Simulation summary

AlN(10-10) (clean surface), Ru atom (bonded to 5 C, and to 2 N and 2 Al of the surface) of adsorbed RuCp2 (with a ligand detached from its metal), coverage 1.08 per nm²
functional: r2SCAN+rVV10
remark: partly dissociated, with a bond stretched by over 18%
Ru-C bond length (min): 2.14 Å
length of the longest ruthenium–carbon bond: 2.17 Å
interatomic distance of the Ru-N bond (adsorbate to substrate): 2.30 Å
interatomic distance of the Ru-Al bond (adsorbate to substrate): 2.66 Å
height along the surface normal, measured from the adsorbate-free slab's topmost heavy atom: 1.7 Å